nitrided SiO2 on the polar faces of 4H-SiC, interstitial H (charge -1; 0.5 Å into the amorphous SiO2 from the interface at the C face (000-1) of 4H-SiC; nearest its centre are H at 0.0 Å, O at 1.0 Å and C at 1.6 Å) in a stack by PBEsol on HSE06 geometries (remark: atoms' shifts narrowly missed their lab check; one small model of the interface; its carriers may lie in a trap of the stack's own; the H stays a proton, with its electrons on the stack's own atoms) → change in initial-state O 1s binding energy caused by the defect at one atom 1.0 Å from its centre -2.32 eV, change in initial-state C 1s binding energy caused by the defect at one atom 1.6 Å from its centre -3.36 eV, change in initial-state Si 2p binding energy caused by the defect at one atom 2.1 Å from its centre -1.00 eV, change in initial-state Si 2p binding energy caused by the defect at one atom 2.4 Å from its centre -0.61 eV, change in initial-state Si 2p binding energy caused by the defect at one atom 2.6 Å from its centre -0.73 eV, change in initial-state O 1s binding energy caused by the defect at one atom 2.8 Å from its centre -0.59 eV